## PbSiGe2 (space group P-4m2)
PET-OMat-S (machine-learned potential) results
lowest ω_opt(Γ) (< 0 if imaginary): 51.23 cm⁻¹